Computed values

compound	space group	system	functional	remark	result	measured
Ga10Ge9N26Zn6	P3, trigonal	-	r2SCAN	-	volume 11.5 Å³/atom	-
MoS24Sc23Se24	P1, triclinic	-	HSE06	-	calculated energy gap 1.80 eV	-
BeMgO4Sn	Pnma, orthorhombic	-	HSE06	-	calculated energy gap 4.88 eV	-
HfP2Sc	I4_1/amd, tetragonal	-	r2SCAN+rVV10	-	heat of formation -1.59 eV atom⁻¹	-
AlMoO4Zn(10-14) surface	R3m, rhombohedral	-	r2SCAN	-	surface energy 1.45 J/m2	-
Li2Sn2Te3	R-3m, rhombohedral	-	G0W0 with spin-orbit coupling	-	calculated energy gap 0.99 eV	-
cubic perovskite AgF3Mg	-	-	r2SCAN	-	volumetric mass density 5.25 g cm⁻³; energy relative to competing phases 15 meV atom⁻¹; cohesive energy per atom 4.20 eV atom⁻¹	-
GaN3Ra3	P4/mmm, tetragonal	-	r2SCAN	-	elastic shear modulus 23 GPa; E 60 GPa	-
InLiMg2Te4	I-42m, tetragonal	start: r²SCAN	GW (G0W0@r2SCAN)	-	calculated energy gap 3.28 eV	-
Pd3AuBi2Sb6	R-3	-	r2SCAN	-	volume 24.3 Å³/atom	-
Heusler Fe2SnTi	-	-	r2SCAN+rVV10	-	magnetic moment per atom 0.00 μ_B/atom	-
InZr(111) surface	Cmcm, orthorhombic	-	PBEsol	-	surface energy 1.30 J/m2	-
VTc2As	Fm-3m	(210) surface	r2SCAN+rVV10	-	surface energy 2.56 J/m2	-
C1b CoMnSb	-	-	r2SCAN	-	maximum local moment m_max 3.68 μB; saturation magnetic polarisation Js 0.73 T; absolute value of the spin polarization at EF 68 %; lowest energy among non-FM spin configurations, referenced to FM 9.3 meV per magnetic atom	saturation moment per atom 1.33 μB (C1b)
Se3Tb2	Fddd, orthorhombic	-	r2SCAN	-	volume 29.3 Å³/atom	-
Nb6Tc7Al	R-3	(21-30) surface	r2SCAN	-	work function φ 3.95 eV	-
CMoNZr2	P4/nmm, tetragonal	-	r2SCAN	-	elastic shear modulus 152 GPa; E 378 GPa	-
Al16CdO32Sn7(201) surface	Pm, monoclinic	-	r2SCAN	may be polar	surface energy 1.23 J/m2	-
CsGaSe2-mC64(001) surface	-	-	r2SCAN+rVV10	-	surface energy 0.27 J/m2	-
BiNb18Sb10Te31	P3m1, trigonal	-	r2SCAN+rVV10	-	volume 24.0 Å³/atom	-
Al8Fe5	R-3m, rhombohedral	-	r2SCAN	-	maximum local moment m_max 2.01 μB; saturation magnetic polarisation Js 0.00 T; absolute value of the spin polarization at EF 0.00 %; lowest energy among non-FM spin configurations, referenced to FM -90 meV per magnetic atom	-
Al4Hg	P2_1/m, monoclinic	-	r2SCAN	-	volume 18.0 Å³/atom	-
ordered Mg0.75Hg0.25Te	I-42m, tetragonal	-	r2SCAN+rVV10	-	K0 40 GPa	-
KBaLaSiO5	Ima2	-	HSE06	-	calculated smallest direct band-gap energy Eg,dir 5.17 eV	-
MgMoO4	R-3, rhombohedral	-	r2SCAN+rVV10	-	volumetric mass density 3.77 g cm⁻³; energy relative to competing phases 97 meV atom⁻¹; cohesive energy per atom 5.63 eV atom⁻¹	-
CuNbSe2	Pbca, orthorhombic	-	r2SCAN+rVV10	-	magnetic moment per atom 0.00 μ_B/atom	-
PdS2O7	Cmcm	-	r2SCAN+rVV10	-	volumetric mass density 3.66 g cm⁻³; energy relative to competing phases 18 meV atom⁻¹; cohesive energy per atom 4.18 eV atom⁻¹	-
ClO4Rb	P-3m1, trigonal	-	r2SCAN+rVV10	-	calculated energy gap 6.45 eV	-
Ca2Li2MgSn2Te6	R3m, rhombohedral	interstitial hydrogen atom	the study of a defect (r2SCAN, against HSE06's band edges)	-	E_f(defect) at EF = (EV + EC)/2 for the most favorable chemical potentials 1.46 eV	-
O8Pa3Tl	P-3m1, trigonal	-	r2SCAN+rVV10	-	K0 90 GPa	-
Cs3S8TlW2	Pc, monoclinic	-	HSE06+D3	-	calculated energy gap 2.89 eV	-
NiTc3	P6_3/mmc, hexagonal	-	r2SCAN	-	elastic shear modulus 162 GPa; E 414 GPa	-